Simulation summary

Q: What does DFT (r2SCAN) give for La₂PoO₂ (I4/mmm, No. 139)?
A: The basal-plane hole effective mass is 0.35 m0 and the effective mass of holes in the c direction is 2.7 m0.